Computed values

Task: estimate the DFT-PBEsol result for ScInAlN3 (P3m1).
Answer: bulk modulus K 213 GPa

Q: What does SevenNet-l3i5 (machine-learned potential) give for MgHg2ZnSe4 (I-42m, no. 121)?
A: The bulk modulus K is 45 GPa.

Q: What does PET-MAD-S 1.6 (machine-learned potential) give for ZrSi4C5 (Imm2, no. 44)?
A: The bulk modulus K is 193 GPa.

Q: What does Stillinger-Weber (force field) give for Hg6STe5 (P-4m2)?
A: The bulk modulus K is 46 GPa.

Q: What does MACE-MPA-0 (machine-learned potential) give for PbCaSb4O12 (P-31m, no. 162)?
A: The bulk modulus K is 93 GPa.

Task: estimate the PBE+D3(BJ) result for In4PN3 (P-43m, no. 215).
Answer: bulk modulus K 104 GPa

Q: What does MACE-MPA-0 (machine-learned potential) give for MnZnSSe (Cm, no. 8)?
A: The bulk modulus K is 50 GPa.

Task: estimate the WC result for VFeSb (F-43m).
Answer: bulk modulus K 178 GPa

Task: estimate the SCC-DFTB (tight binding) result for 4H-Ag (P63/mmc) (started as P63/mmc).
Answer: bulk modulus K 106 GPa
When Ag (Fm-3m) is measured, the bulk modulus is 100.7 GPa (300 K).

Task: estimate the MACE-MPA-0 (machine-learned potential) result for TaWCrC (P-6m2, no. 187).
Answer: bulk modulus K 211 GPa

Q: What does MACE-MPA-0+D3(BJ) (machine-learned potential) give for Cd2SnGeO6 (R3, no. 146)?
A: The bulk modulus K is 163 GPa.

Task: estimate the SevenNet-l3i5 (machine-learned potential) result for MnPt2Co9 (P-3m1).
Answer: bulk modulus K 184 GPa